{"formula": "intermetallic Ca₂RhAgGa", "sg": "Imm2", "xc": "MACE-MPA-0 (machine-learned potential)", "remark": "without LO-TO splitting", "ω_max(Γ) [cm-1]": 210}
{"formula": "intermetallic W₂IrRh₅", "sg": "Amm2", "xc": "PBEsol", "average DOS within approximately ±0.4 eV of the Fermi level [states/eV per atom]": 0.682, "polycrystalline shear modulus in the Voigt-Reuss-Hill approximation [GPa]": 167.5, "Young's modulus E in the Hill approximation [GPa]": 430.2, "highest Γ-point phonon frequency of the simulation cell [cm-1]": 250.5, "mixing enthalpy with respect to P63/mmc WIr₃ and P63/mmc WRh₃ [meV atom⁻¹]": -5.742, "VRH Poisson's ratio": 0.284}
{"formula": "intermetallic Ru₂PtGa₄", "sg": "I4/mmm", "xc": "AM05", "formation energy from the elements [eV per atom]": -0.38}
{"formula": "Y₄Se₃O₄", "sg": "Amm2", "xc": "r2SCAN+D3(BJ)-ATM", "CBM effective mass [m_0]": 0.16}
{"formula": "intermetallic Sr₃Zn", "sg": "P4/mmm", "xc": "r2SCAN", "V/N [Å^3/atom]": 41.9}
{"formula": "intermetallic ZrPtCu₂", "sg": "P4/mmm", "xc": "PBEsol", "lowest q = 0 optical phonon frequency ν_opt (minus sign if imaginary) [cm-1]": 87.43}
{"formula": "4H-zinc sulfide", "sg": "P6₃mc", "case": "uniaxial [0001] strain of +1.6%, laterally clamped", "xc": "r2SCAN", "average nearest-neighbor distance [Å]": 2.343, "minimum first-shell distance around Zn [Å]": 2.342, "first-shell Zn bond distance (max.) [Å]": 2.358}
{"formula": "Al2GaAs3", "sg": "R3", "case": "on the lattice of Al2GaP3", "xc": "r2SCAN", "static ε_r": 10.2}
{"formula": "ordered CdSe₀.₂₅Te₀.₇₅", "sg": "P4/mmm", "xc": "PBEsol", "remark": "without LO-TO splitting", "ω_max(Γ) [cm-1]": 139}
{"formula": "NaAcSbH", "sg": "P-6m2", "case": "+2% uniaxial strain along [0001], other dimensions held", "xc": "DSH+SOC", "theoretical E_gap [eV]": 1.45}
{"formula": "Cd2HgZnSe4", "sg": "I-4", "xc": "r2SCAN", "density ρ [g cm⁻³]": 6.127, "average nearest-neighbor distance [Å]": 2.537, "lattice parameter along the a axis [Å]": 6.028, "lattice parameter c [Å]": 12.03, "average distance from Hg to its 4 nearest neighbors [Å]": 2.672, "average distance from Cd to its 4 nearest neighbors [Å]": 2.655}
{"formula": "Be2SnSiAs4", "sg": "I-4", "xc": "HISS", "θ_D^el [K]": 423.9}
{"formula": "SrSbNO₂", "sg": "Ima2", "xc": "HSE06", "remark": "without LO-TO splitting", "ω_max(Γ) [cm-1]": 916}
{"formula": "zinc blende beryllium sulfide", "sg": "F-43m", "case": "+2% (110) biaxial strain", "xc": "PBEsol", "theoretical direct gap E_g,dir [eV]": 5.166}
{"formula": "Sc₃As₂S", "sg": "Immm", "case": "ε_biax = -3% in the (100) plane, all other strains zero", "xc": "r2SCAN", "lowest q = 0 optical phonon frequency ν_opt (minus sign if imaginary) [cm-1]": 123.8}
{"formula": "Ag₂CuRbTeSe", "sg": "Cm", "xc": "MACE-MPA-0 (machine-learned potential)", "bulk modulus B [GPa]": 12}
{"formula": "Pt5Ni", "sg": "P4/mmm", "xc": "PET-OMat-S (machine-learned potential)", "V/N [Å^3/atom]": 14.8}
{"formula": "ordered Ga₀.₅Al₀.₅P₀.₇₅As₀.₂₅", "sg": "Fmm2", "xc": "r2SCAN", "V/N [Å^3/atom]": 21.0}
{"formula": "Sn₃S₄Se₂", "sg": "C2/m", "xc": "rVV10", "remark": "without LO-TO splitting", "ω_max(Γ) [cm-1]": 294}
{"formula": "BiSc₆As₂Se₃", "sg": "C2/m", "xc": "PBEsol", "remark": "without LO-TO splitting", "ω_max(Γ) [cm-1]": 297}
{"formula": "Sn₃S₂Se₄", "sg": "P3m1", "xc": "rVV10", "elastic stiffness coefficient c13 [GPa]": 19.40, "elastic stiffness coefficient c33 [GPa]": 32.81, "elastic stiffness coefficient c44 [GPa]": 9.26, "VRH Poisson's ratio": 0.283}
{"formula": "intermetallic W₂Ru", "sg": "Cmmm", "xc": "HSE06", "average DOS within approximately ±0.2 eV of the Fermi level [states/eV per atom]": 0.541}
{"formula": "Sr2LaNbO6", "sg": "C2/m", "case": "on the lattice of Ba2LaNbO6", "xc": "PBEsol", "mean electronic dielectric constant ε_∞": 4.696, "polarization-averaged long-wavelength refractive index": 2.167}
{"formula": "intermetallic Y₃Cu₂", "sg": "Cmmm", "xc": "PBEsol", "longitudinal wave velocity of the polycrystalline aggregate [km/s]": 3.966, "transverse wave speed c_T in a polycrystalline solid [km/s]": 1.998, "θ_D^el [K]": 234.1}